Computed values

## CuPt3O6 (space group Cmmm)
GGA-PBE results
calculated density: 10.32 g/cm^3
decomposition energy (negative if stable): 26 meV/atom
cohesive energy: 4.35 eV/atom
electronic DOS g(E_F): 0.41 per eV per atom